Computed values

Within r²SCAN, a Zn atom (bonded to 4 O at 1.95 to 2.09 Å) in non-crystalline In-Zn oxide of metal composition In:Zn = 1:2 (quenched structure 3, no defects) (remark: such values missed their lab check; a learned potential made the glass) is found to have a quadrupole coupling C_Q of ⁶⁷Zn of 22.1 MHz and a field-gradient asymmetry η of 0.78.
A Zn atom (bonded to 4 O; 2.41 Å from the defect) at interstitial H (charge -1; as a hydroxyl; nearest metals Zn at 2.4 Å, Zn at 2.6 Å, Zn at 2.7 Å, Zn at 2.9 Å and Zn at 3.0 Å) in non-crystalline In-Zn oxide of metal composition In:Zn = 1:5 was studied in LAK on r2SCAN geometries (remark: such values missed their lab check; a learned potential made the glass; it may ionize in a larger cell; metals trap two of the electrons, and in HSE06 such forms are almost never as stable as charge +1), where its quadrupole coupling C_Q of ⁶⁷Zn equals 16.8 MHz.
Within HSE06 on r2SCAN geometries, a Zn atom (bonded to 4 O; 3.30 Å from the defect) at interstitial H (charge -1; as a hydroxyl; nearest metals Zn at 2.3 Å, Zn at 2.4 Å, Zn at 2.4 Å, Zn at 2.7 Å and Ga at 2.9 Å) in non-crystalline Ga-Zn oxide of metal composition Ga:Zn = 1:2 (remark: such values missed their lab check; a learned potential made the glass; it may ionize in a larger cell; metals trap two of the electrons, and in HSE06 such forms are almost never as stable as charge +1; includes a lasting rearrangement of the glass) is found to have a quadrupole coupling C_Q of ⁶⁷Zn of 24.6 MHz.
A Zn atom (with a share of the trapped electrons; neighbours O at 1.94, 2.01 and 2.22 Å; nearest metal Zn at 2.32 Å; 2.02 Å from the defect) at an O vacancy holding one H (charge -1; as H on metal; the missing O was bonded to 5 Zn; nearest metals Zn at 2.0 Å, Zn at 2.0 Å, Zn at 2.2 Å, Zn at 2.4 Å and Zn at 2.5 Å) in non-crystalline Ga-Zn oxide of metal composition Ga:Zn = 1:5 was studied in r²SCAN (remark: such values missed their lab check; a learned potential made the glass; it may ionize in a larger cell; metals trap two of the electrons, and in HSE06 such forms are almost never as stable as charge +1), where its quadrupole coupling C_Q of ⁶⁷Zn equals 24.9 MHz and its field-gradient asymmetry η equals 0.66.
A Zn atom (bonded to 4 O; 3.10 Å from the defect) at an O vacancy holding one H (charge -1; as H on metal; the missing O was bonded to 3 In and 1 Zn; nearest metals In at 2.0 Å, Zn at 2.4 Å, In at 2.4 Å, In at 2.5 Å and Zn at 2.9 Å) in amorphous oxide with a metal composition of In:Ga:Zn = 2:1:3 was studied in HSE06 on r2SCAN geometries (remark: such values missed their lab check; a learned potential made the glass; metals trap two of the electrons, and in HSE06 such forms are almost never as stable as charge +1; includes a lasting rearrangement of the glass), where its quadrupole coupling C_Q of ⁶⁷Zn equals 31.5 MHz.